First-principles data

Ag3Cu7 in P4/mmm, (101) surface, 5.6 Å film by HSE06 -> calculated bandgap energy 0.00 eV
CdGe2O5 in P-1, Bi substituting for Cd, 1 in 4 by PBEsol -> calculated width of the largest electronic gap close to EF 2.104 eV, calculated gap between the highest occupied and lowest unoccupied levels 0.000 eV
tetragonal TiNi2Cu intermetallic in #123 by r2SCAN+rVV10 -> mean atomic volume 11.9 Å3/atom
Sc3PTe in P21/m, (010) surface, 5.8 Å film by r2SCAN+SOC (remark: doubtful: it includes the strain energy of another functional's geometry) -> γ_surf 1.30 J m-2
tetragonal ordered MgSe0.8Te0.2(100) in #119, film 8.6 angstroms in thickness by WC (remark: doubtful: it includes the strain energy of another functional's geometry) -> γ_surf 0.51 J m-2
ScFeSi in P4/nmm, (100) surface, 5.8 Å film by PBEsol+DMFT -> largest long-lived d-shell local moment in the paramagnetic state 0.668 μ_B, highest instantaneous on-site magnetic moment of the d electrons 1.804 μ_B, quasiparticle mass renormalization 1.482
L12 Rh3Nb(311), film 7.0 angstroms in thickness by PBEsol -> work function Φ 4.40 eV
rhombohedral barium titanium hydride BaTiH4 in #166 by HISS (remark: doubtful: the cell's symmetry or starting geometry may have kept it from a lower structure) -> density of states within about 0.4 eV of the Fermi energy 0.287 states/eV per atom
monoclinic titanium molybdenum sulfide TiMo2S6 in #8 by HSE06+D3(BJ) (remark: doubtful: it includes the strain energy of another functional's geometry) -> E_f -1.12 eV/atom
triclinic potassium gold bromide KAuBr6 in #2, V(K) (q = 0) center, cell size N_atoms = 32 by PBEsol (remark: doubtful: the moment doesn't fit the electron count, so bands are partly filled on this k-mesh) -> total spin moment ms of the cell 0.664 μ_B, largest on-site spin moment 0.048 μ_B
hexagonal indium gallium germanide In3Ga4Ge2(10-10) in #189, film 18.8 angstroms in thickness by PBEsol -> work function Φ 4.16 eV
A15 IrNb3, Cr(Nb) center, 1 of 24 replaced by r2SCAN (remark: doubtful) -> total spin moment ms of the cell 1.775 μ_B
monoclinic SbSe in #12, 2D form, layer count 3 by LDA -> calculated bandgap energy 0.00 eV
kyanite (Al2SiO5) in #2, Ir(Al) center (site 1 of 4), 1 of 8 replaced by RS-DDH -> calculated width of the largest electronic gap close to EF 6.362 eV, calculated gap between the highest occupied and lowest unoccupied levels 6.362 eV; vs lab value: undoped Al2SiO5 (kyanite, P-1): band gap 9.4 eV (300 K, normal-incidence specular reflectance)
orthorhombic ZrAg4 intermetallic in #71, (001) face, film 7.3 angstroms in thickness by HISS -> calculated bandgap energy 0.00 eV
monoclinic lead bismuth telluride PbBi2Te4 in #12 by r2SCAN+rVV10 -> calculated bandgap energy 0.83 eV; vs lab value: PbBi2Te4 (phase not stated): band gap 0.2 eV (approximate)
FeCoAl in P3m1 by r2SCAN+rVV10 -> density of states within about 0.4 eV of the Fermi energy 0.670 states/eV per atom, spin polarization near EF -40.34 %, largest on-site spin moment 2.818 μ_B
FeAuZn in P4/nmm, (110) surface, 8.3 Å film by r2SCAN -> density of states within about 0.2 eV of the Fermi energy 0.559 states/eV per atom, spin polarization near EF -42.34 %, largest on-site spin moment 2.971 μ_B
rhombohedral ruthenium copper oxide RuCu3O6 in #148, Co(Ru) center (site 2 of 2), 1 of 4 replaced by r2SCAN -> a 8.697 Å, c-axis length 9.053 Å, mean dopant–neighbour distance over the 6 closest atoms 1.920 Å, relative change in volume per atom -1.788 %
tetragonal lanthanum bismuth telluride La2BiTe in #141 by PET-MAD-S 1.6 (machine-learned potential) -> E_f -1.62 eV/atom
orthorhombic SnIn2TeO8(100) in #65, film 10.0 angstroms in thickness by LDA -> work function Φ 7.46 eV
rhombohedral tin germanide Sn3Ge11 in #160, V(Ge) (q = 0) center (site 7 of 11), cell size N_atoms = 42 by HSE06 -> density of states within about 0.4 eV of the Fermi energy 0.149 states/eV per atom
orthorhombic Pt5Zn6 intermetallic in #71, V(Zn) (q = 0) center (13-fold site), Zn-rich case, periodic cell with 33 atoms by optB88-vdW (remark: doubtful: it includes the strain energy of another functional's geometry) -> formation energy 1.62 eV
LiNbO3-type lithium tantalate, Rh(Ta) center, 1 of 8 replaced by HSE06 (remark: doubtful: it includes the strain energy of another functional's geometry) -> substitution energy 9.83 eV
hexagonal Y3CuAl5 intermetallic in #189 by r2SCAN+D3(BJ)-ATM -> mean atomic volume 20.0 Å3/atom
tetragonal RuAl8 intermetallic in #139 by PBEsol -> minimum optical phonon frequency ω_min at the Γ point (imaginary modes negative) 124.1 cm-1
rhombohedral cesium thallium bromide CsTlBr2 in #166, Tl(i) (q = 0) center, 28-site supercell, all Δμ = 0 relative to the elemental phases by TM (remark: doubtful: it includes the strain energy of another functional's geometry) -> formation energy 1.48 eV
orthorhombic Ir6NiGa5 intermetallic in #71 by r2SCAN (remark: doubtful) -> mean atomic volume 13.6 Å3/atom
tetragonal yttrium scandium sulfide Y4ScS4(100) in #87, film 8.4 angstroms in thickness by r2SCAN -> work function Φ 2.34 eV
hexagonal VPd3 intermetallic in #194 by PBEsol+DMFT -> largest long-lived d-shell local moment in the paramagnetic state 1.402 μ_B, highest instantaneous on-site magnetic moment of the d electrons 2.320 μ_B, quasiparticle mass renormalization 2.195
orthorhombic manganese cobalt silicide Mn2CoSi in #47, Sb(Si) center, 1 of 8 replaced by r2SCAN (remark: doubtful) -> a 2.910 Å, cell parameter along the b axis 3.953 Å, c-axis length 4.031 Å, mean dopant–neighbour distance over the 8 closest atoms 2.545 Å, relative change in volume per atom 3.295 %
monoclinic Ni4TiZrHfAs3P in #6 by HSE06 (remark: doubtful: the average over energy may be far from the value at the Fermi level itself, and can even change the other way) -> density of states within about 0.4 eV of the Fermi energy 0.196 states/eV per atom